Calculated properties

Formula; Symmetry; Functional; Enthalpy of formation [eV per atom]
orthorhombic Ga2InNSb2; Imm2; mBEEF; -0.08
monoclinic Po2Rb3SeTaTe; Cm; DFT-r2SCAN; -0.95